Calculated properties

Q: What does r2SCANh give for zinc-blende MgSe (space group F-43m) (at 0.5 GPa)?
A: The computed band gap is 3.9 eV.
Measurements on MgSe (zinc blende, F-43m) at ambient pressure find a band gap of 4.05 eV (300 K).

Q: What does DFT-HSE06 give for Ca2Zn2In (space group Immm)?
A: The computed band gap is 0.0 eV.

Q: What does revM11 give for Na2CaHfTe4 (space group P2/m) (at 8 GPa)?
A: The computed band gap is 4.8 eV.

Q: What does PBE0 give for Zn2AlBiO6 (space group R3) (-2% biaxial strain in the (11-20) plane)?
A: The computed band gap is 3.2 eV.

Task: estimate the r2SCAN+D3(BJ) result for RbLiGeF6 (space group P312) (+2.4% shear strain between [0001] and [1-100]).
Answer: computed band gap 7.3 eV

Task: estimate the WC result for W2VMoC4 (space group R3m).
Answer: computed band gap 0.0 eV

Q: What does DFT-HSE06 give for TiCoAl (space group I4mm) (-1.5% uniaxial strain along [001])?
A: The computed band gap is 0.0 eV.

Q: What does DFT (LDA) give for Cs2Cd2SSe2 (space group C2/m) (+2% biaxial strain in the (100) plane)?
A: The computed band gap is 1.2 eV.

Task: estimate the evGW0@r2SCAN result for ordered PbS0.4Se0.6 (space group I4/mmm) (+3% biaxial strain in the (001) plane, other dimensions held).
Answer: computed band gap 0.8 eV

Q: What does B3LYP give for scheelite-type lead molybdate (at 6 GPa)?
A: The computed band gap is 4.0 eV.

Q: What does GW (G0W0 from r2SCAN) give for ScGa2AlN4 (space group Amm2) (+1.5% uniaxial strain along [100])?
A: The computed band gap is 3.7 eV.

Task: estimate the DD-r2SCANH result for Li2TlAsI6 (space group R-3) (+2% uniaxial strain along [0001], other dimensions held).
Answer: computed band gap 3.1 eV

Q: What does DFT-PBEsol give for NaNbO2 (space group P63/mmc)?
A: The computed band gap is 1.4 eV.

Q: What does DFT-r2SCAN give for Cu3Sn2Pb (space group R32)?
A: The computed band gap is 0.0 eV.

Task: estimate the DFT-HSE06 result for Mg2CuAgAl2 (space group C2/m).
Answer: computed band gap 0.0 eV

Q: What does r2SCAN-L give for MnFeAl2 (space group P4/mmm) (-1% biaxial strain in the (100) plane)?
A: The computed band gap is 0.0 eV.

Task: estimate the DD-RSH-CAM result for Ag2NaIrH6 (space group Fm-3m).
Answer: computed band gap 4.7 eV

Q: What does OFR2 give for Ti4PdAu (space group Cmmm)?
A: The computed band gap is 0.0 eV.

Q: What does mTASK give for HgCdZn2Te4 (space group P-4m2)?
A: The computed band gap is 1.5 eV.

Task: estimate the HISS result for Pb6SnSe7 (space group R-3m).
Answer: computed band gap 0.7 eV

Q: What does B1WC give for Mg2SiGeAs4 (space group I-4)?
A: The computed band gap is 1.9 eV.

Q: What does r2SCAN+SOC give for ordered AlP0.625Sb0.375 (space group Pm) (on the lattice of Ga8P5Sb3)?
A: The computed band gap is 0.7 eV.

Q: What does DFT-HSE06 give for Sc2ZnGa (space group Fm-3m)?
A: The computed band gap is 0.0 eV.

Q: What does r2SCANh give for beta-silicon nitride (-1.5% uniaxial strain along [11-20])?
A: The computed band gap is 5.7 eV.
Experiment gives unstrained Si3N4 (amorphous) a band gap of 5.0 eV (approximate value).